Simulation summary

Cd3 S4 Se4 Zn5 (space group P3m1, no. 156), external pressure of 4 GPa | HSE | average electron effective mass 0.17 mₑ
Cs4 Na2 P1 Sb1 (space group P-6m2, no. 187) | PBEsol+D3(BJ) | average electron effective mass 0.18 mₑ
MgIn2Te4 (space group Ama2) | DFT-LDA | average electron effective mass 0.10 mₑ
Al7 As2 Sb5 (space group R3m, no. 160), +1% biaxial strain parallel to (0001) | TASK | average electron effective mass 0.25 mₑ
C2 Hg1 N2 Se2 (space group C2/m, no. 12), external pressure of 0.5 GPa | HSE06+D3 | average electron effective mass 0.65 mₑ
GaBP2 (space group Aem2) | r²SCAN+rVV10 (remark: doubtful: the gap is so narrow that the bands may be inverted) | average electron effective mass 0.54 mₑ
F5 Ge1 K2 Na1 O1 (space group I4mm, no. 107), +2.25% biaxial strain parallel to (110) | GGA-PBEsol | average electron effective mass 0.57 mₑ
Mn3Al3SiGe2 (space group Amm2) | GGA-PBEsol | average electron effective mass 0.96 mₑ